formula	symmetry	case	functional	remark	ΔE<sub>sub</sub> [eV]
monoclinic MgMnSeTe	Pm, monoclinic	Ga dopant on a Mn site (GaMn), 1 out of 8	RPBE	doubtful: it includes the strain energy of another functional's geometry	0.2
Ag2InGaTe4	I-4	Sn substituting for Ga, 1 in 5	r2SCAN+D3(BJ)	doubtful: it includes the strain energy of another functional's geometry	1.2
cubic intermetallic CoNi<sub>3</sub>Al<sub>4</sub>	Im-3m, cubic	Sn dopant on an Al site (SnAl), 1 out of 16	optB88-vdW	doubtful: it includes the strain energy of another functional's geometry	1.8
trigonal calcium cadmium phosphide (CaCd<sub>2</sub>P<sub>2</sub>)	P-3m1, trigonal	C dopant on a P site (CP), 1 out of 12	PBE+D3(BJ)	doubtful: it includes the strain energy of another functional's geometry	3.8
orthorhombic GeSiO<sub>4</sub>	C222<sub>1</sub>, orthorhombic	N dopant on an O site (NO) (site 2 of 2), 1 out of 16	PBE	-	4.9
cubic intermetallic BaMg<sub>2</sub>Tl	Fm-3m, cubic	Sn dopant on a Tl site (SnTl), 1 out of 8	PBE	doubtful: it includes the strain energy of another functional's geometry	-0.3
hexagonal bismuth vanadium sulfide (BiVS<sub>4</sub>)	P-6m2, hexagonal	Sn dopant on a Bi site (Sn<sub>Bi</sub>), 1 out of 4	PET-OMat-S (machine-learned potential)	doubtful: it includes the strain energy of another functional's geometry	-0.8
hexagonal La<sub>2</sub>O<sub>3</sub>	P-3m1, trigonal	Y dopant on a La site (YLa), 1 out of 12	PBEsol	-	-0.2